Simulation summary

Ge in Fd-3m, ordered alloy with Ti on 1 of 16 Ge sites, neutral Ge15Ti cell of symmetry F-43m, in shear on (111) along [11-2], other stresses relaxed by r2SCAN => strain energy at 21% shear strain 90.7 meV/atom, strain energy at 24.5% shear strain 116.1 meV/atom, strain energy at 26.2% shear strain 128.8 meV/atom
V2AlC (vanadium aluminum carbide) in P63/mmc, #194, MAX-phase structure, in tension along [2-1-10], other stresses relaxed by r2SCAN (remark: run without spin, though a magnetic state lies lower at the highest stress) => strain energy at 1% tensile strain 1.1 meV/atom, strain energy at 2.5% tensile strain 6.8 meV/atom, strain energy at 5% tensile strain 25.8 meV/atom, strain energy at 7.5% tensile strain 55.0 meV/atom, strain energy at 10% tensile strain 92.6 meV/atom, strain energy at 12.5% tensile strain 136.9 meV/atom
TiN (titanium nitride) in Fm-3m, #225, periodically ordered alloy containing 1 W_Ti per 8 Ti lattice sites, neutral Ti7WN8 cell of symmetry Fm-3m, in tension along [100], other stresses relaxed by r2SCAN => strain energy at 13.6% tensile strain 189.1 meV/atom, strain energy at 15% tensile strain 215.3 meV/atom, strain energy at 17.5% tensile strain 262.7 meV/atom
Mo (molybdenum) in Im-3m, #229, periodically ordered alloy containing 1 Be_Mo per 16 Mo lattice sites, neutral Mo15Be cell of symmetry Pm-3m, in tension along [100], other stresses relaxed by r2SCAN => strain energy at 13.8% tensile strain 220.5 meV/atom, strain energy at 15% tensile strain 249.0 meV/atom
CdS in P63mc, wurtzite structure, in tension along [10-10], other stresses relaxed by r2SCAN => strain energy at 15% tensile strain 88.0 meV/atom, strain energy at 17.5% tensile strain 117.5 meV/atom, strain energy at 19.4% tensile strain 141.5 meV/atom, strain energy at 20% tensile strain 149.0 meV/atom, strain energy at 20.3% tensile strain 152.9 meV/atom
SiC (silicon carbide) in F-43m, #216, in shear on (001) along [100], other stresses relaxed by r2SCAN => strain energy at 1.4% shear strain 1.7 meV/atom, strain energy at 3.5% shear strain 10.4 meV/atom, strain energy at 7% shear strain 41.2 meV/atom, strain energy at 10.5% shear strain 92.1 meV/atom, strain energy at 14% shear strain 162.3 meV/atom, strain energy at 17.5% shear strain 250.1 meV/atom
Ti2N (dititanium nitride) in P42/mnm, #136, anti-rutile-type structure, in tension along [001], other stresses relaxed by r2SCAN => strain energy at 1% tensile strain 1.6 meV/atom, strain energy at 2.5% tensile strain 9.5 meV/atom, strain energy at 5% tensile strain 35.6 meV/atom, strain energy at 7.5% tensile strain 75.0 meV/atom, strain energy at 10% tensile strain 124.2 meV/atom, strain energy at 12.5% tensile strain 180.8 meV/atom
BaZrO3 (barium zirconate) in Pm-3m, #221, cubic perovskite structure, in tension along [100], other stresses relaxed by r2SCAN => strain energy at 1% tensile strain 1.3 meV/atom, strain energy at 2.5% tensile strain 7.5 meV/atom
Si in Fd-3m, ordered alloy with N on 1 of 16 Si sites, neutral Si15N cell of symmetry R3m, in tension along [111], other stresses relaxed by r2SCAN (remark: run without spin, though a magnetic state lies lower at the highest stress; the cell distorts with no load, and only one orientation of that was followed) => strain energy at 15% tensile strain 172.7 meV/atom, strain energy at 17.5% tensile strain 223.3 meV/atom, strain energy at 20% tensile strain 273.5 meV/atom
MgAl2O4 in Fd-3m, spinel structure, in tension along [110], other stresses relaxed by r2SCAN => strain energy at 15% tensile strain 128.9 meV/atom
GaN (gallium nitride) in P63mc, #186, periodically ordered alloy containing 1 Sc_Ga per 6 Ga lattice sites, wurtzite structure, neutral Ga5ScN6 cell of symmetry P31m, in shear on (10-10) along [-12-10], other stresses relaxed by r2SCAN => strain energy at 21% shear strain 126.2 meV/atom, strain energy at 24.5% shear strain 163.7 meV/atom, strain energy at 26.3% shear strain 183.2 meV/atom, strain energy at 28% shear strain 202.1 meV/atom, strain energy at 29.8% shear strain 221.0 meV/atom, strain energy at 31.5% shear strain 239.4 meV/atom
Pt2Si (diplatinum silicide) in I4/mmm, #139, in tension along [001], other stresses relaxed by r2SCAN (remark: past the first instability in r2SCAN) => strain energy at 47.5% tensile strain 1043.4 meV/atom
W (tungsten) in Im-3m, #229, periodically ordered alloy containing 1 P_W per 16 W lattice sites, neutral W15P cell of symmetry Pm-3m, in tension along [100], other stresses relaxed by r2SCAN => strain energy at 13.9% tensile strain 218.8 meV/atom, strain energy at 15% tensile strain 243.2 meV/atom, strain energy at 16.2% tensile strain 270.9 meV/atom, strain energy at 17.5% tensile strain 297.4 meV/atom
GeTe in R3m, polar rhombohedral structure, in compression along [2-1-10], other stresses relaxed by r2SCAN => E_strain at 12% compressive strain 77.1 meV/atom